[N12-SX] CuAl2-type dichromium boride: calculated bandgap energy = 0.00 eV; vs experiment: band gap 0 eV (tetragonal, metallic, no gap)
[r2SCAN] La5AgS8 (lanthanum silver sulfide) (I-4), (100) plane strained biaxially by +1.6%: cell volume per atom = 24.2 Å^3/atom
[PBEsol] intermetallic Sc2Ni9Ga (P4/mmm), (001) plane strained biaxially by +2.4% (remark: doubtful: the run may have ended in a false, metastable or unconverged electronic or spin state): DOS near EF (about ±0.4 eV) = 1.101 states/eV per atom, largest atomic spin magnetic moment = 0.000 Bohr magnetons, energy difference ΔE with respect to the unstrained lattice = 7.604 meV per atom, average in-plane stress (tensile positive) = 3.421 GPa
[AM05] LaNbCo4 (F-43m): DOS near EF (about ±0.2 eV) = 1.322 states/eV per atom
[MACE-MPA-0+D3(BJ) (machine-learned potential)] CdMgCa2Sr2P4 (Cm): cell volume per atom = 23.7 Å^3/atom
[LDA] AgNCO (P21/m): calculated Eg^dir = 3.116 eV
[HSE06+D3] C7H5N3O6 (P-1) (remark: doubtful): harmonic mean of the directional hole effective masses = 6.015 m₀
[PBEsol] TiN (P-6m2), on the lattice of MoN: net magnetization = 0.29 μB per atom
[r2SCAN] Zn3Hg5Se4Te4 (Cm), Cm order with 58% unlike pairs: cell volume per atom = 29.8 Å^3/atom
[BEEF-vdW] In4NAsP2 (P3m1) (remark: doubtful: it includes the strain energy of another functional's geometry): enthalpy of formation = 0.02 eV/atom
[evGW@r²SCAN] Cd4Mg2Se2S3Te (Cm), sheared by +5.4% between the [100] and [010] axes: calculated Eg^dir = 2.387 eV
[HSE06] Li4UO5 (lithium uranium oxide) (I4/m): calculated bandgap energy = 4.14 eV
[PET-MAD-S 1.6 (machine-learned potential)] Hg8Ge (mercury germanide) (I4/mmm): enthalpy of formation = 0.15 eV/atom
[HSE06+D3(BJ)] arsenic monosulfide (F-43m) (remark: doubtful: it includes the strain energy of another functional's geometry): enthalpy of formation = 0.67 eV/atom; vs experiment: AsS (realgar (β)): formation enthalpy -33.6 kJ/mol (298 K)
[PBEsol] La3Ni2O6 (I4/mmm), +1.2% biaxial strain in the (001) plane: DOS near EF (about ±0.4 eV) = 0.600 states/eV per atom, energy difference ΔE with respect to the unstrained lattice = 3.978 meV per atom, average in-plane stress (tensile positive) = 3.938 GPa
[r²SCAN+D3(BJ)] HfO3 (hafnium oxide) (Cmcm), (010) plane strained biaxially by -0.5%: distance from O to its farthest first-shell neighbor = 2.176 Å, ε⊥ (normal to the (010) plane) = 0.439 %